ordered CdAs$_{0.25}$P$_{1.75}$ in P2
functional: DFT (PBEsol)
cell volume per atom: 22.1 Å^3/atom